Simulation summary

| Compound | Theory | N(E) within ~0.4 eV of E_F [states/eV per atom] |
|---|---|---|
| cubic titanium carbide | PBE | 0.162 |